{"formula": "CH3 adsorbed on Al/Sc-terminated Al3Sc(111) precovered with 2.5 (MeCp) per nm²", "case": "periodic surface cell of 2.03 square nanometres", "xc": "r2SCAN+rVV10//rev-vdW-DF2", "remark": "the same calculation in rev-vdW-DF2 missed its lab check on clean surfaces; the surface itself rearranges; may include a further rebuilding of the surface; the clean surface's cell may differ in width", "change in adsorption energy from the clean surface (positive if weaker) [eV]": 0.25}
{"formula": "MoO₂F₂(ads) on Zn-precovered Mo(110) with an Zn areal density of 14.3 × 10^14 cm⁻²", "case": "periodic surface cell of 1.12 square nanometres", "xc": "r2SCAN+rVV10//rev-vdW-DF2", "remark": "the same calculation in rev-vdW-DF2 missed its lab check on clean surfaces; it may split as it lands", "change in adsorption energy from the clean surface (positive if weaker) [eV]": 2.87}